Relaxed structures from a DFT study of SiH2Cl2 adsorbed on Si-terminated Mo3Si(110) precovered with 5.9 I per nm²

They can include metastable forms and reference structures, such as a clean host or a free molecule. Learned potentials proposed many of the starting structures, and made any amorphous part.

A slab (Cl2H2I8Mo48Si25), relaxed in rev-vdW-DF2 with the first 32 atoms held:
85
Lattice="11.9807 0 0 -3.9936 11.2955 0 0 0 27.5" pbc="T T F"
Si 5.99 0 6
Si 9.984 1.412 6
Si 1.997 2.824 6
Si 5.99 4.236 6
Si -1.997 5.648 6
Si 1.997 7.06 6
Si 5.99 8.472 6
Si -1.997 9.884 6
Mo 0.499 0.706 6.865
Mo 3.494 0.706 6.865
Mo -0.499 3.53 6.865
Mo 8.486 3.53 6.865
Mo 4.493 6.354 6.865
Mo 7.488 6.354 6.865
Mo 0.499 9.178 6.865
Mo 3.494 9.178 6.865
Mo 7.987 0.706 7.729
Mo 5.99 2.118 7.729
Mo 3.994 3.53 7.729
Mo 1.997 4.942 7.729
Mo 0 6.354 7.729
Mo -1.997 7.766 7.729
Mo 7.987 9.178 7.729
Mo 5.99 10.589 7.729
Mo 1.498 2.118 8.594
Mo 10.483 2.118 8.594
Mo 6.489 4.942 8.594
Mo 9.485 4.942 8.594
Mo 2.496 7.766 8.594
Mo 5.491 7.766 8.594
Mo -1.498 10.589 8.594
Mo 1.498 10.589 8.594
Si 11.975 0 9.44
Si 3.992 1.418 9.439
Si 7.981 2.824 9.439
Si -0.001 4.242 9.44
Si 3.988 5.647 9.44
Si 7.986 7.066 9.44
Si -0.006 8.471 9.439
Si 3.992 9.889 9.439
Mo 9.419 0.628 10.323
Mo 6.542 0.795 10.323
Mo 5.425 3.451 10.324
Mo 2.549 3.618 10.324
Mo 1.432 6.275 10.324
Mo -1.445 6.442 10.324
Mo -2.563 9.098 10.326
Mo 6.541 9.266 10.323
Mo 1.997 0.705 11.124
Mo 0.002 2.12 11.124
Mo 9.984 3.528 11.124
Mo 7.989 4.942 11.124
Mo 5.99 6.352 11.124
Mo 3.995 7.766 11.124
Mo 1.997 9.175 11.123
Mo 0.002 10.591 11.122
Mo 4.386 1.947 12.129
Mo 7.614 2.275 12.128
Mo 0.394 4.772 12.128
Mo 3.62 5.1 12.129
Mo 8.377 7.593 12.128
Mo -0.373 7.921 12.123
Mo 4.387 10.419 12.126
Mo 7.611 10.747 12.127
Si 5.997 0.058 12.693
Si 9.931 1.385 12.696
Si 2.005 2.883 12.698
Si 5.938 4.209 12.696
Si -1.99 5.705 12.696
Si 1.943 7.033 12.698
Si 5.997 8.531 12.696
Si -2.05 9.863 12.695
I 11.229 0.446 14.841
I 3.324 1.97 14.843
I 7.229 3.266 14.842
I -0.674 4.806 14.842
I 3.241 6.084 14.842
I 7.314 7.623 14.843
I -0.772 8.935 14.825
I 3.331 10.453 14.834
H 3.259 8.682 17.735
Cl 0.811 7.167 17.975
Cl 1.057 10.524 18.092
Si 2.005 8.749 18.523
H 2.229 8.684 19.985

A slab (Cl2H2I8Mo48Si25), relaxed in rev-vdW-DF2 with the first 32 atoms held:
85
Lattice="11.9807 0 0 -3.9936 11.2955 0 0 0 27.5" pbc="T T F"
Si 5.99 0 6
Si 9.984 1.412 6
Si 1.997 2.824 6
Si 5.99 4.236 6
Si -1.997 5.648 6
Si 1.997 7.06 6
Si 5.99 8.472 6
Si -1.997 9.884 6
Mo 0.499 0.706 6.865
Mo 3.494 0.706 6.865
Mo -0.499 3.53 6.865
Mo 8.486 3.53 6.865
Mo 4.493 6.354 6.865
Mo 7.488 6.354 6.865
Mo 0.499 9.178 6.865
Mo 3.494 9.178 6.865
Mo 7.987 0.706 7.729
Mo 5.99 2.118 7.729
Mo 3.994 3.53 7.729
Mo 1.997 4.942 7.729
Mo 0 6.354 7.729
Mo -1.997 7.766 7.729
Mo 7.987 9.178 7.729
Mo 5.99 10.589 7.729
Mo 1.498 2.118 8.594
Mo 10.483 2.118 8.594
Mo 6.489 4.942 8.594
Mo 9.485 4.942 8.594
Mo 2.496 7.766 8.594
Mo 5.491 7.766 8.594
Mo -1.498 10.589 8.594
Mo 1.498 10.589 8.594
Si 11.975 0 9.44
Si 3.992 1.418 9.439
Si 7.981 2.824 9.44
Si -0.001 4.242 9.44
Si 3.988 5.647 9.44
Si 7.986 7.066 9.44
Si -0.006 8.472 9.439
Si 3.992 9.889 9.439
Mo 9.419 0.628 10.323
Mo 6.542 0.795 10.323
Mo 5.425 3.451 10.324
Mo 2.549 3.618 10.324
Mo 1.432 6.274 10.324
Mo -1.445 6.441 10.323
Mo -2.563 9.098 10.326
Mo 6.542 9.266 10.322
Mo 1.997 0.706 11.124
Mo 0.002 2.12 11.124
Mo 9.984 3.528 11.125
Mo 7.989 4.942 11.124
Mo 5.991 6.352 11.124
Mo 3.995 7.766 11.124
Mo 1.997 9.175 11.123
Mo 0.003 10.592 11.122
Mo 4.386 1.947 12.129
Mo 7.614 2.275 12.128
Mo 0.394 4.773 12.129
Mo 3.621 5.1 12.128
Mo 8.377 7.592 12.128
Mo -0.373 7.921 12.122
Mo 4.387 10.419 12.126
Mo 7.611 10.748 12.126
Si 5.997 0.058 12.693
Si 9.931 1.385 12.696
Si 2.004 2.883 12.697
Si 5.938 4.209 12.696
Si -1.989 5.706 12.697
Si 1.944 7.033 12.698
Si 5.998 8.531 12.695
Si -2.05 9.864 12.695
I 11.23 0.446 14.842
I 3.323 1.972 14.842
I 7.229 3.265 14.842
I -0.669 4.81 14.845
I 3.243 6.086 14.839
I 7.314 7.623 14.842
I -0.773 8.94 14.823
I 3.333 10.448 14.835
Cl 1 7.392 17.939
H 3.336 9.094 17.955
Cl 0.973 10.759 18.039
Si 1.999 9.065 18.595
H 2.061 9.023 20.075

A slab (Cl2H2I8Mo48Si25), relaxed in rev-vdW-DF2 with the first 32 atoms held:
85
Lattice="11.9807 0 0 -3.9936 11.2955 0 0 0 27.5" pbc="T T F"
Si 5.99 0 6
Si 9.984 1.412 6
Si 1.997 2.824 6
Si 5.99 4.236 6
Si -1.997 5.648 6
Si 1.997 7.06 6
Si 5.99 8.472 6
Si -1.997 9.884 6
Mo 0.499 0.706 6.865
Mo 3.494 0.706 6.865
Mo -0.499 3.53 6.865
Mo 8.486 3.53 6.865
Mo 4.493 6.354 6.865
Mo 7.488 6.354 6.865
Mo 0.499 9.178 6.865
Mo 3.494 9.178 6.865
Mo 7.987 0.706 7.729
Mo 5.99 2.118 7.729
Mo 3.994 3.53 7.729
Mo 1.997 4.942 7.729
Mo 0 6.354 7.729
Mo -1.997 7.766 7.729
Mo 7.987 9.178 7.729
Mo 5.99 10.589 7.729
Mo 1.498 2.118 8.594
Mo 10.483 2.118 8.594
Mo 6.489 4.942 8.594
Mo 9.485 4.942 8.594
Mo 2.496 7.766 8.594
Mo 5.491 7.766 8.594
Mo -1.498 10.589 8.594
Mo 1.498 10.589 8.594
Si 4.009 1.429 9.441
Si 7.989 2.826 9.429
Si -0.006 4.254 9.436
Si 3.992 5.662 9.438
Si 7.988 7.045 9.438
Si 0.006 8.454 9.436
Si 3.992 9.881 9.429
Si 7.972 11.279 9.441
Mo 9.424 0.631 10.299
Mo 6.55 0.78 10.299
Mo 5.459 3.458 10.345
Mo 2.552 3.617 10.307
Mo -2.552 9.09 10.307
Mo 6.522 9.25 10.345
Mo 1.416 6.265 10.365
Mo -1.416 6.443 10.365
Mo 1.997 0.706 11.07
Mo 0.015 2.127 11.111
Mo 9.965 3.529 11.136
Mo 7.959 4.923 11.13
Mo 4.022 7.785 11.13
Mo 2.016 9.179 11.136
Mo -0.015 10.581 11.111
Mo 5.99 6.354 11.168
Mo 4.417 1.969 12.112
Mo 3.636 5.076 12.066
Mo 8.345 7.632 12.066
Mo 7.563 10.738 12.112
Mo 7.591 2.194 12.214
Mo 0.319 4.686 12.225
Mo -0.319 8.021 12.225
Mo 4.389 10.513 12.214
Si 5.968 0.043 12.624
Si 10.007 1.369 12.623
Si 2.018 2.829 12.669
Si 9.98 5.654 12.686
Si 2 7.053 12.686
Si -2.018 9.878 12.669
Si 5.976 4.184 12.857
Si 6.004 8.524 12.857
H 7.402 2.243 14.013
H 4.578 10.465 14.014
Si 7.987 0.707 14.313
I 3.183 5.935 14.697
I 8.798 6.773 14.697
I 3.35 1.983 14.769
I -3.35 10.725 14.769
I -0.093 4.253 14.951
I 0.093 8.454 14.951
I 6.289 4.285 15.471
I 5.692 8.422 15.471
Cl 6.476 0.159 15.661
Cl 9.499 1.254 15.662

A slab (Cl2H2I8Mo48Si25), relaxed in rev-vdW-DF2 with the first 32 atoms held:
85
Lattice="11.9807 0 0 -3.9936 11.2955 0 0 0 27.5" pbc="T T F"
Si 5.99 0 6
Si 9.984 1.412 6
Si 1.997 2.824 6
Si 5.99 4.236 6
Si -1.997 5.648 6
Si 1.997 7.06 6
Si 5.99 8.472 6
Si -1.997 9.884 6
Mo 0.499 0.706 6.865
Mo 3.494 0.706 6.865
Mo -0.499 3.53 6.865
Mo 8.486 3.53 6.865
Mo 4.493 6.354 6.865
Mo 7.488 6.354 6.865
Mo 0.499 9.178 6.865
Mo 3.494 9.178 6.865
Mo 7.987 0.706 7.729
Mo 5.99 2.118 7.729
Mo 3.994 3.53 7.729
Mo 1.997 4.942 7.729
Mo 0 6.354 7.729
Mo -1.997 7.766 7.729
Mo 7.987 9.178 7.729
Mo 5.99 10.589 7.729
Mo 1.498 2.118 8.594
Mo 10.483 2.118 8.594
Mo 6.489 4.942 8.594
Mo 9.485 4.942 8.594
Mo 2.496 7.766 8.594
Mo 5.491 7.766 8.594
Mo -1.498 10.589 8.594
Mo 1.498 10.589 8.594
Si 4 1.412 9.44
Si 7.988 2.818 9.44
Si 0.006 4.236 9.439
Si 3.995 5.642 9.44
Si 7.993 7.06 9.44
Si 0.002 8.466 9.44
Si 3.999 9.884 9.44
Si -3.992 11.29 9.439
Mo 9.432 0.618 10.324
Mo 6.556 0.785 10.325
Mo 5.439 3.442 10.324
Mo 2.562 3.609 10.325
Mo 1.445 6.266 10.323
Mo -1.432 6.433 10.323
Mo -2.548 9.088 10.324
Mo 6.555 9.256 10.323
Mo 1.997 0.708 11.123
Mo -0.002 2.117 11.123
Mo 9.984 3.532 11.124
Mo 7.985 4.941 11.124
Mo 5.99 6.355 11.125
Mo 3.992 7.765 11.124
Mo 1.997 9.179 11.124
Mo -0.002 10.588 11.124
Mo 4.367 1.962 12.127
Mo 7.596 2.289 12.129
Mo 0.372 4.784 12.125
Mo 3.601 5.113 12.129
Mo 8.36 7.607 12.128
Mo -0.392 7.935 12.128
Mo 4.369 10.432 12.128
Mo 7.593 10.759 12.123
Si 6.043 0.023 12.697
Si 9.978 1.353 12.696
Si 2.049 2.849 12.697
Si 5.983 4.177 12.697
Si -1.944 5.675 12.696
Si 1.989 7.001 12.695
Si 6.043 8.498 12.696
Si -2.002 9.824 12.694
I 4.761 0.958 14.838
I 8.668 2.26 14.843
I 0.747 3.799 14.828
I 4.661 5.079 14.844
I 8.741 6.614 14.842
I 0.669 7.909 14.843
I 4.753 9.441 14.843
I -3.317 10.73 14.831
H -1.812 11.197 17.824
Cl 2.984 2.674 17.953
Cl -0.188 1.544 18.06
Si 1.767 1.127 18.547
H 1.86 0.995 20.019

A slab (Cl2H2I8Mo48Si25), relaxed in rev-vdW-DF2 with the first 32 atoms held:
85
Lattice="11.9807 0 0 -3.9936 11.2955 0 0 0 27.5" pbc="T T F"
Si 5.99 0 6
Si 9.984 1.412 6
Si 1.997 2.824 6
Si 5.99 4.236 6
Si -1.997 5.648 6
Si 1.997 7.06 6
Si 5.99 8.472 6
Si -1.997 9.884 6
Mo 0.499 0.706 6.865
Mo 3.494 0.706 6.865
Mo -0.499 3.53 6.865
Mo 8.486 3.53 6.865
Mo 4.493 6.354 6.865
Mo 7.488 6.354 6.865
Mo 0.499 9.178 6.865
Mo 3.494 9.178 6.865
Mo 7.987 0.706 7.729
Mo 5.99 2.118 7.729
Mo 3.994 3.53 7.729
Mo 1.997 4.942 7.729
Mo 0 6.354 7.729
Mo -1.997 7.766 7.729
Mo 7.987 9.178 7.729
Mo 5.99 10.589 7.729
Mo 1.498 2.118 8.594
Mo 10.483 2.118 8.594
Mo 6.489 4.942 8.594
Mo 9.485 4.942 8.594
Mo 2.496 7.766 8.594
Mo 5.491 7.766 8.594
Mo -1.498 10.589 8.594
Mo 1.498 10.589 8.594
Si 3.985 1.421 9.418
Si 7.975 2.808 9.448
Si -0.001 4.232 9.441
Si 3.983 5.654 9.424
Si 7.994 7.07 9.427
Si 4.007 9.897 9.444
Si -3.975 11.278 9.424
Si 0.003 8.476 9.457
Mo 9.438 0.661 10.338
Mo 6.532 0.756 10.341
Mo 5.43 3.455 10.311
Mo 2.547 3.636 10.318
Mo 1.418 6.286 10.33
Mo -1.437 6.429 10.322
Mo 6.558 9.266 10.317
Mo -2.519 9.052 10.38
Mo 2.003 0.699 11.083
Mo -0.013 2.104 11.144
Mo 9.983 3.515 11.145
Mo 7.977 4.934 11.092
Mo 5.985 6.368 11.118
Mo 3.981 7.777 11.088
Mo 0.026 10.599 11.129
Mo 1.995 9.196 11.156
Mo 4.399 1.946 12.063
Mo 7.573 2.214 12.098
Mo 3.643 5.164 12.109
Mo 4.377 10.521 12.1
Mo 7.598 10.803 12.06
Mo 0.409 4.783 12.155
Mo 8.292 7.528 12.186
Mo -0.431 7.766 12.353
Si 2.012 2.824 12.622
Si 5.937 4.223 12.668
Si 9.935 5.626 12.665
Si 1.992 7.085 12.712
Si 5.975 8.522 12.66
Si -1.937 9.854 12.68
Si 5.992 0.021 12.874
Si 9.941 1.398 12.869
H -1.04 8.809 13.713
H -1.927 5.631 14.459
Si -0.602 6.574 14.501
I 3.37 2.218 14.747
Cl 0.438 4.662 14.67
I -3.242 10.813 14.694
I 7.138 3.344 14.772
I 3.515 6.106 14.799
I 4.874 9.595 14.758
I 7.951 7.222 14.927
I 1.475 10.632 15.333
I 10.272 1.9 15.439
Cl -0.422 7.299 16.435

A slab (Cl2H2I8Mo48Si25), relaxed in rev-vdW-DF2 with the first 32 atoms held:
85
Lattice="11.9807 0 0 -3.9936 11.2955 0 0 0 27.5" pbc="T T F"
Si 5.99 0 6
Si 9.984 1.412 6
Si 1.997 2.824 6
Si 5.99 4.236 6
Si -1.997 5.648 6
Si 1.997 7.06 6
Si 5.99 8.472 6
Si -1.997 9.884 6
Mo 0.499 0.706 6.865
Mo 3.494 0.706 6.865
Mo -0.499 3.53 6.865
Mo 8.486 3.53 6.865
Mo 4.493 6.354 6.865
Mo 7.488 6.354 6.865
Mo 0.499 9.178 6.865
Mo 3.494 9.178 6.865
Mo 7.987 0.706 7.729
Mo 5.99 2.118 7.729
Mo 3.994 3.53 7.729
Mo 1.997 4.942 7.729
Mo 0 6.354 7.729
Mo -1.997 7.766 7.729
Mo 7.987 9.178 7.729
Mo 5.99 10.589 7.729
Mo 1.498 2.118 8.594
Mo 10.483 2.118 8.594
Mo 6.489 4.942 8.594
Mo 9.485 4.942 8.594
Mo 2.496 7.766 8.594
Mo 5.491 7.766 8.594
Mo -1.498 10.589 8.594
Mo 1.498 10.589 8.594
Si 3.985 1.417 9.432
Si 7.991 2.839 9.441
Si 3.992 5.647 9.428
Si 7.989 7.06 9.427
Si 3.989 9.868 9.443
Si -3.985 11.291 9.433
Si 0.011 4.251 9.46
Si -0.011 8.457 9.459
Mo 9.44 0.623 10.299
Mo 6.534 0.788 10.3
Mo 5.421 3.45 10.318
Mo 2.552 3.614 10.333
Mo -1.452 6.403 10.35
Mo -2.552 9.093 10.331
Mo 6.561 9.257 10.318
Mo 1.451 6.305 10.351
Mo -0.004 2.12 11.105
Mo 7.998 4.942 11.145
Mo 5.99 6.353 11.085
Mo 3.982 7.765 11.146
Mo 0.004 10.587 11.104
Mo 1.997 0.706 11.151
Mo 9.992 3.53 11.154
Mo 1.989 9.178 11.155
Mo 7.556 2.17 12.044
Mo 4.426 10.543 12.047
Mo 4.378 1.955 12.113
Mo 0.41 4.86 12.129
Mo 3.614 5.129 12.084
Mo 8.368 7.577 12.079
Mo -0.41 7.848 12.128
Mo 7.599 10.752 12.117
Si 6.032 0.028 12.714
Si 9.943 1.384 12.712
Si 2.04 2.846 12.692
Si 6.02 4.183 12.672
Si 5.958 8.526 12.671
Si -2.04 9.861 12.69
Si -1.983 5.65 12.868
Si 1.984 7.056 12.872
I 4.791 1.073 14.84
I 0.903 3.847 14.818
I 4.674 4.967 14.763
I 7.309 7.733 14.751
I -0.902 8.858 14.815
I 11.18 0.335 14.86
I 9.399 4.83 15.29
I 2.581 7.888 15.284
H 9.306 2.208 17.38
Cl 3.71 11.101 17.413
Cl 6.598 2.913 18.091
Si 8.209 1.639 18.201
H 8.571 1.459 19.627
